DFT results

At the r2SCAN+rVV10 level, the reaction AsHC(CH3)3* → AsH* + H* + CH2C(CH3)2(g) (β-hydride elimination; the group's β H atom goes to a surface Ge atom that is three or more bonds from its site) at the two atoms of one dimer (Ge-AsHC(CH3)3 and Ge-H) on otherwise clean Si(001)-(2×1) with a Ge top layer (periodic surface cell, 2.36 nm²) shows a H–Ge distance for the bond formed in the reaction, in the product of 1.54 Å. According to r2SCAN+rVV10, the reaction PH2* → PH* + H* (decomposition of an adsorbed fragment; the group's H moves to a surface Ge atom that is bonded to its site, and its P atom bonds to a surface Ge atom that is bonded to its site) at neighbouring atoms of two dimers in one row (Ge-PH2 and Ge-H) on otherwise unpassivated Ge(001)-(2×1) (periodic surface cell, 2.56 nm²) has a H–Ge distance for the bond formed in the reaction, in the product of 1.55 Å and a P–Ge distance for the bond formed in the reaction, in the product of 2.37 Å.